First-principles data

Mg<sub>6</sub>AgAu<sub>5</sub> (Cmmm)
functional: r²SCAN
density of states at the Fermi energy including spin-orbit interaction: 0.27 per eV per atom